According to DFT-HSE06, Zr6CN5 in R32, rhombohedral (fixed Nb6CN5 cell) has a calculated energy gap of 0.00 eV.